First-principles data

When Zn/Zr co-substituted wurtzite GaN with cation-site fractions of 16.7% Zn and 16.7% Zr ((0001) thin film under +2% biaxial strain, one quasirandom Ga$_{32}$Zn$_{8}$Zr$_{8}$N$_{48}$ supercell) is calculated with r2SCAN+rVV10, the effective coordination number (ECN) of N is 3.9 and the average bond length of N is 1.999 Å. When the reaction Ru(dmpd)2(g) + 14 (CH3)2NNH2(g) → Ru(s) + 14 CH3NCH2(g) + 14 HCN(g) + 25 H2(g) (dmpd: 2,4-dimethylpentadienyl) is calculated with ωB97M(2) with measured sublimation enthalpies (remark: the same calculation in ωB97M-V missed its lab check), the ΔH$_{r}$ at 298 K is 19.26 eV. We ran HSE06 (relaxed in HSE06) on N on O's site in amorphous InGaZnO4 (cooled at 3 K/ps) (at an O site originally bonded to Ga at 1.84 Å, In at 2.06 Å, In at 2.12 Å) (remark: a learned potential made the glass; not checked against measurements, and a related check on crystals missed; one site in one model) and found that its (+/0) CTL below the CBM is 1.15 eV, its (0/−) CTL below the CBM is 0.91 eV, its (+/−) CTL above the VBM is 1.67 eV, its (+/0) CTL above the VBM is 1.55 eV and its (0/−) CTL above the VBM is 1.79 eV. We ran PBE0-D3(BJ)/SMD//B3LYP-D4 on the aqueous cleavage of the Si-N bond of Si(OH)3-N(CH3)2 (a cluster model of SiCN) by H3PO4 (3 further explicit waters, etchant at 1 mol/L, associative path) (remark: this method missed its lab check) and found that its ΔG(separated reactants → reactant complex) at 25 °C is -37.7 kJ mol⁻¹, its Gibbs free energy change at 25 °C from the separated reactants to transition state 1 (Si-O bond-forming step) is -12.7 kJ mol⁻¹, its ΔG of the adduct intermediate with respect to the separate reactants at 25 °C is -38.5 kJ mol⁻¹, its free energy of the second transition state (Si–N bond breaking) relative to the isolated reactants at 25 °C is -12.0 kJ mol⁻¹ and its Gibbs free energy change from the separated reactants to the product complex at 25 °C is -107.4 kJ mol⁻¹. We ran HSE06-D3(BJ)//r2SCAN+rVV10 on the reaction CoCp(CO)2 → Co(CO)2* + C5H5* (CoCp(CO)2 = dicarbonyl(cyclopentadienyl)cobalt) on amorphous Al2O3 with 7.2 OH per nm² (1.11 nm² cell) (remark: r2SCAN+rVV10 missed its lab check on barriers; a higher saddle may lie on the way; one patch of a glass that a learned potential made; other bonds change too; the saddle covers only part of the step; the slab has a lower form) and found that its transition-state energy relative to the separated reactants is 1.18 eV. We ran r²SCAN on the recoil ejection of O from the surface of initially bare TiN(100), then modified (N replaced by 2 O: 5.6 per nm²) (kick along the outward normal to the O atom, which has 2 O-Ti bonds to the surface and lies 0.02 Å below the highest atom, 0.71 nm² cell at 0 K) (remark: not checked against measurements) and found that its ΔE for removal of neutral O to infinity (all atoms frozen) is 8.31 eV. We ran LAK on r2SCAN geometries on Si$_{3}$Ge (space group P-4m2) with substitutional P occupying 2.08% of the Si sublattice (7.5×10²⁰ atoms/cm³) (ordered alloy, periodic array of neutral dopants, site beside 4 Si, at the undoped r2SCAN lattice, site symmetry -42m, no spin-orbit coupling) (remark: the same calculation in HSE06 missed its lab check; another form is close in energy, and other methods may prefer it) and found that its optical effective mass along the c axis (undoped host, rigid bands, same electron concentration) is 0.439 m0 and its optical effective mass for E ⊥ c (pure host, rigid bands, equal electron count) is 0.465 m0. When gaseous Sb(vinyl)Cl2⁺ (doublet, cation of: dichloro(vinyl)antimony) is calculated with ωB97X-D3(BJ), the distance between the central Sb atom and a coordinating C atom is 2.105 Å, the distance between the central Sb atom and a coordinating Cl atom is 2.253 Å, the C–Sb–Cl valence angle is 107 degrees and the angle subtended at Sb by two Cl atoms is 106 degrees. We ran CCSD(T)//ωB97X-D3(BJ) on the gas-phase ion-pair formation e⁻ + WO2Cl → WO2⁺ + Cl⁻ + e⁻ (remark: not checked against measurements; some of this molecule's thresholds have a large triples correction) and found that its thermochemical threshold E$_{th}$(0 K) is 9.92 eV. When the band of the Si-O stretch of OH bonded to Si (the higher in wavenumber of 2 such; one mode per cell) on α-quartz SiO2(0001) with 9.7 geminal silanols per nm² (1.4 nm² supercell) is calculated with rev-vdW-DF2 (remark: such values missed their lab check in r2SCAN+rVV10), the ω$_{harm}$ is 922 cm⁻¹. We ran ωB97M-V//ωB97X-D3(BJ) on IrBr(CO)$_{2}$⁺ → CO⁺ + IrBr(CO) (gas phase) (remark: not checked against measurements; includes a large, rough spin-orbit shift) and found that its energy change on dissociation at 0 K is 7.32 eV. We ran optB88-vdW//rev-vdW-DF2 on H loss from SiH$_{3}$CH$_{3}$* to give SiH$_{2}$CH$_{3}$* and H* on the Si-terminated (210) facet of TiSi (axis convention b < c < a) (remark: not checked against measurements) and found that its reaction energy E$_{rxn}$, non-interacting separate adsorbates is -0.10 eV. We ran r2SCAN+rVV10//rev-vdW-DF2 on *CH$_{2}$N → *CH$_{2}$ + *N on NbSi$_{2}$(10$\bar{1}$2) (Si-terminated) (remark: the same calculation in rev-vdW-DF2 missed its lab check; the surface itself rearranges) and found that its intrinsic activation energy of the surface step, from the adsorbed reactant is 0.94 eV. We ran HSE06 on interstitial Cl in yttrium aluminum garnet (YAG) and found that its d$_{NN}$(Cl–O) at q = +3 is 1.63 Å and its d$_{NN}$(Cl–O) at q = +1 is 1.66 Å. When interstitial N in ordered Hf$_{0.5}$Zr$_{0.5}$O$_{2}$ (space group Pc) (polar orthorhombic phase, Hf and Zr in alternate (001) planes, charge 0, spin 1/2, about C1 symmetry, nucleus: Zr with 7 O at 2.03 to 2.27 Å, 4.58 Å from the atom with the most spin) is calculated with DD-PBE0 on HSE06 geometries, the ⁹¹Zr quadrupole coupling constant C$_{Q}$ is 16.1 MHz and the N↑ − N↓ in the atom's Voronoi cell is 0.003 electrons. We ran ωB97M-V//ωB97X-D3(BJ) on ZnCl(OH) → ZnCl + OH (gas phase) (remark: not checked against measurements) and found that its bond dissociation energy at 0 K is 4.12 eV.